Calculated properties

According to r²SCAN, Au2LiPO4 (I-4) has a V/N of 12 Å³/atom. At the PET-MAD-S 1.6 (machine-learned potential) level, MgCuS2 (P3m1) shows a V/N of 20 Å³/atom. At the HSE level, K2HgTe2 (C2/m) shows a V/N of 46 Å³/atom. At the rev-vdW-DF2 level, ordered GaSe0.125S0.875 (Cm) shows a V/N of 22 Å³/atom. According to GGA-PBEsol, gallium vanadate (GaVO4) (Cmcm) has a V/N of 11 Å³/atom. According to GFN1-xTB (tight binding), In2Al2BP5 (Cm) has a V/N of 21 Å³/atom. According to PBE0, ordered Hf0.25Ti0.75O2 (Immm) has a V/N of 11 Å³/atom. At the HSE level, Mg3HfTi2Pd6 (Cmmm) shows a V/N of 17 Å³/atom.